1. wurtzite AlN co-doped with Ca (12.5% of cation sites) and Zr (12.5% of cation sites), cell relaxed to zero stress, single Al36Ca6Zr6N48 SQS, all units switched together via the layered hexagonal phase: PBEsol (remark: the same calculation in r2SCAN+rVV10 missed its lab check; real films switch at far lower fields) intrinsic switching field from the maximum slope of the energy path, forward 17.2 MV/cm, homogeneous-switching coercive field from the path's steepest slope, backward 15.7 MV/cm
2. polar orthorhombic HfO2 (space group 29) with a cation-site Si fraction of 6.25%, (001) film, 0% biaxial strain, Hf30Si2O64 SQS cell, homogeneous polarization switching via the tetragonal phase: r2SCAN (remark: the same calculation in r2SCAN+rVV10 missed its lab check; the tetragonal structure is distorted; real films switch at far lower fields) intrinsic switching field from the maximum slope of the energy path, forward 10.3 MV/cm, homogeneous-switching coercive field from the path's steepest slope, backward 14.9 MV/cm
3. La-substituted wurtzite Ga0.75Sc0.25N (4.17% cation-site substitution), cell relaxed to zero stress, single Ga34Sc12La2N48 SQS, all units switched together via the layered hexagonal phase: r2SCAN (remark: the same calculation in r2SCAN+rVV10 missed its lab check; real films switch at far lower fields) intrinsic switching field from the maximum slope of the energy path, forward 25.7 MV/cm, homogeneous-switching coercive field from the path's steepest slope, backward 25.7 MV/cm
4. wurtzite GaN with Sc on 33.3% of the cation sites, (0001) film at +2% biaxial strain, one quasi-random Ga32Sc16N48 cell, uniform polarization reversal through the layered hexagonal structure: PBEsol (remark: the same calculation in r2SCAN+rVV10 missed its lab check; real films switch at far lower fields) intrinsic switching field from the maximum slope of the energy path, forward 17.6 MV/cm, homogeneous-switching coercive field from the path's steepest slope, backward 17.5 MV/cm
5. wurtzite GaN with La on 16.7% of the cation sites, (0001) film at +2% biaxial strain, one quasi-random Ga40La8N48 cell, uniform polarization reversal through the layered hexagonal structure: LDA (remark: the same calculation in r2SCAN+rVV10 missed its lab check; real films switch at far lower fields) intrinsic switching field from the maximum slope of the energy path, forward 34.0 MV/cm, homogeneous-switching coercive field from the path's steepest slope, backward 34.5 MV/cm
6. La-substituted wurtzite Al0.67Sc0.33N (16.7% cation-site substitution), film orientation (0001), biaxial strain -3%, one Al24Sc16La8N48 SQS, switching path: uniform, via layered hexagonal: r2SCAN (remark: the same calculation in r2SCAN+rVV10 missed its lab check; real films switch at far lower fields) intrinsic switching field from the maximum slope of the energy path, forward 38.2 MV/cm, homogeneous-switching coercive field from the path's steepest slope, backward 39.1 MV/cm
7. Ce-doped o-ZrO2 (Pca2₁) at 12.5% of the cation sites, with the dopants layered in successive adjacent cation planes perpendicular to a, mechanically free Zr28Ce4O64 cell, single-domain switching, spacer layers turning polar and polar layers nonpolar: r2SCAN (remark: the same calculation in r2SCAN+rVV10 missed its lab check; real films switch at far lower fields) intrinsic switching field from the maximum slope of the energy path, forward 7.2 MV/cm, homogeneous-switching coercive field from the path's steepest slope, backward 7.3 MV/cm
8. wurtzite GaN with Be on 18.8% of the cation sites and compensating vacancies on 6.25% of the N sites, stress-free, one quasi-random Ga39Be9N45 cell, uniform polarization reversal through the layered hexagonal structure: LDA (remark: the same calculation in r2SCAN+rVV10 missed its lab check; real films switch at far lower fields) intrinsic switching field from the maximum slope of the energy path, forward 48.7 MV/cm, homogeneous-switching coercive field from the path's steepest slope, backward 44.0 MV/cm
9. polar orthorhombic (Pca21) ZrO2, (001) film at -1% biaxial strain, uniform polarization reversal with the polar and spacer layers swapping roles: r²SCAN+rVV10 (remark: this method missed its lab check; real films switch at far lower fields) intrinsic switching field from the maximum slope of the energy path, forward 11.1 MV/cm, homogeneous-switching coercive field from the path's steepest slope, backward 11.1 MV/cm
10. polar orthorhombic ZrO2 (space group 29) with a cation-site Ge fraction of 9.38%, fully relaxed, one Zr29Ge3O64 SQS, uniform shift-across (SA) switching path through Pbcm, O passing through the cation planes: LDA (remark: the same calculation in r2SCAN+rVV10 missed its lab check; the polar phase is strongly distorted; real films switch at far lower fields) intrinsic switching field from the maximum slope of the energy path, forward 16.9 MV/cm, homogeneous-switching coercive field from the path's steepest slope, backward 17.5 MV/cm
11. polar orthorhombic (Pca21) Hf0.5Zr0.5O2 with Ce on 12.5% of the cation sites, stress-free, one quasi-random Hf14Zr14Ce4O64 cell, uniform polarization reversal with oxygen crossing the cation planes, through Pbcm: LDA (remark: the same calculation in r2SCAN+rVV10 missed its lab check; real films switch at far lower fields) intrinsic switching field from the maximum slope of the energy path, forward 15.2 MV/cm, homogeneous-switching coercive field from the path's steepest slope, backward 15.4 MV/cm
12. polar orthorhombic Hf0.5Zr0.5O2 (space group 29) with a cation-site Ge fraction of 6.25%, (001) film, -2% biaxial strain, Hf15Zr15Ge2O64 SQS cell, homogeneous polarization switching via the tetragonal phase: PBEsol (remark: the same calculation in r2SCAN+rVV10 missed its lab check; real films switch at far lower fields) intrinsic switching field from the maximum slope of the energy path, forward 9.5 MV/cm, homogeneous-switching coercive field from the path's steepest slope, backward 10.8 MV/cm
13. orthorhombic (oIII, Pca2_1) HfO2 with 4.69% of its oxygen sites left vacant without charge compensation, mechanically free Hf32O61 cell, single-domain switching, spacer layers turning polar and polar layers nonpolar: r2SCAN (remark: the same calculation in r2SCAN+rVV10 missed its lab check; real films switch at far lower fields) intrinsic switching field from the maximum slope of the energy path, forward 18.5 MV/cm, homogeneous-switching coercive field from the path's steepest slope, backward 12.4 MV/cm
14. polar orthorhombic Hf0.5Zr0.5O2 (space group 29) with a cation-site Ce fraction of 18.8%, stress-free, one Hf13Zr13Ce6O64 SQS, homogeneous ferroelectric reversal along the tetragonal-mediated path: r²SCAN+rVV10 (remark: this method missed its lab check; real films switch at far lower fields) intrinsic switching field from the maximum slope of the energy path, forward 6.9 MV/cm, homogeneous-switching coercive field from the path's steepest slope, backward 6.4 MV/cm
15. Lu-doped polar orthorhombic Hf0.5Zr0.5O2 (Pca2₁) with Lu on 12.5% of cation sites and charge-compensating vacancies on 3.12% of O sites, fully relaxed, one Hf14Zr14Lu4O62 SQS, uniform shift-across (SA) switching path through Pbcm, O passing through the cation planes: PBEsol (remark: the same calculation in r2SCAN+rVV10 missed its lab check; real films switch at far lower fields) intrinsic switching field from the maximum slope of the energy path, forward 23.9 MV/cm, homogeneous-switching coercive field from the path's steepest slope, backward 29.3 MV/cm
16. o-HfO2 (Pca21) with 12.5 cation % Al filled layer by layer into adjacent cation planes stacked along [001] and compensating vacancies at 3.12% of the O positions, mechanically free Hf28Al4O62 cell, single-domain switching, spacer layers turning polar and polar layers nonpolar: r2SCAN (remark: the same calculation in r2SCAN+rVV10 missed its lab check; real films switch at far lower fields) intrinsic switching field from the maximum slope of the energy path, forward 7.7 MV/cm, homogeneous-switching coercive field from the path's steepest slope, backward 5.1 MV/cm
17. Y-doped polar orthorhombic ZrO2 (Pca2₁) with Y on 6.25% of cation sites and charge-compensating vacancies on 1.56% of O sites, biaxially strained (-3%) (001) film, single Zr30Y2O63 SQS, coherent polarization reversal by exchange of the polar and nonpolar spacer layers: LDA (remark: the same calculation in r2SCAN+rVV10 missed its lab check; real films switch at far lower fields) intrinsic switching field from the maximum slope of the energy path, forward 13.0 MV/cm, homogeneous-switching coercive field from the path's steepest slope, backward 10.9 MV/cm
18. Sc-doped, O-deficient Pca2_1 Hf0.5Zr0.5O2 with Sc on 6.25% of cation sites and O vacancies on 1.56% (charge-compensating) plus 3.12% (uncompensated) of the O sites, fully relaxed, one Hf15Zr15Sc2O61 SQS, uniform shift-across (SA) switching path through Pbcm, O passing through the cation planes: r2SCAN (remark: the same calculation in r2SCAN+rVV10 missed its lab check; real films switch at far lower fields) intrinsic switching field from the maximum slope of the energy path, forward 16.5 MV/cm, homogeneous-switching coercive field from the path's steepest slope, backward 15.8 MV/cm
19. In-substituted wurtzite AlN (8.33% cation-site substitution), cell relaxed to zero stress, single Al44In4N48 SQS, all units switched together via the layered hexagonal phase: LDA (remark: the same calculation in r2SCAN+rVV10 missed its lab check; real films switch at far lower fields) intrinsic switching field from the maximum slope of the energy path, forward 30.7 MV/cm, homogeneous-switching coercive field from the path's steepest slope, backward 30.7 MV/cm
20. polar orthorhombic (Pca21) HfO2 with Al on 3.12% of the cation sites and Ta on 3.12% of the cation sites, stress-free, one quasi-random Hf30AlTaO64 cell, uniform polarization reversal through the tetragonal structure: r2SCAN (remark: the same calculation in r2SCAN+rVV10 missed its lab check; the tetragonal structure is distorted; real films switch at far lower fields) intrinsic switching field from the maximum slope of the energy path, forward 14.6 MV/cm, homogeneous-switching coercive field from the path's steepest slope, backward 15.3 MV/cm
21. polar orthorhombic (Pca21) ZrO2 with Sr on 3.12% of the cation sites and compensating vacancies on 1.56% of the O sites, (111) film at +1% biaxial strain, one quasi-random Zr31SrO63 cell, uniform polarization reversal through the tetragonal structure: r2SCAN (remark: the same calculation in r2SCAN+rVV10 missed its lab check; real films switch at far lower fields) intrinsic switching field from the maximum slope of the energy path, forward 7.8 MV/cm, homogeneous-switching coercive field from the path's steepest slope, backward 3.8 MV/cm
22. polar orthorhombic (Pca21) HfO2 with Al on 3.12% of the cation sites, Gd on 3.12% of the cation sites and compensating vacancies on 1.56% of the O sites, stress-free, one quasi-random Hf30AlGdO63 cell, uniform polarization reversal with the polar and spacer layers swapping roles: r²SCAN+rVV10 (remark: this method missed its lab check; another path to the same state is lower; real films switch at far lower fields) intrinsic switching field from the maximum slope of the energy path, forward 15.5 MV/cm, homogeneous-switching coercive field from the path's steepest slope, backward 12.1 MV/cm
23. Ba-doped polar orthorhombic HfO2 (Pca2₁) with Ba on 3.12% of cation sites and charge-compensating vacancies on 1.56% of O sites, (111) film, -2% biaxial strain, Hf31BaO63 SQS cell, homogeneous polarization switching via the tetragonal phase: LDA (remark: the same calculation in r2SCAN+rVV10 missed its lab check; the tetragonal structure is no minimum here, so the path may pass by others; real films switch at far lower fields) intrinsic switching field from the maximum slope of the energy path, forward 14.0 MV/cm, homogeneous-switching coercive field from the path's steepest slope, backward 9.3 MV/cm
24. wurtzite AlN with In on 8.33% of the cation sites, (0001) film at +1% biaxial strain, one quasi-random Al44In4N48 cell, uniform polarization reversal through the layered hexagonal structure: LDA (remark: the same calculation in r2SCAN+rVV10 missed its lab check; real films switch at far lower fields) intrinsic switching field from the maximum slope of the energy path, forward 33.8 MV/cm, homogeneous-switching coercive field from the path's steepest slope, backward 34.0 MV/cm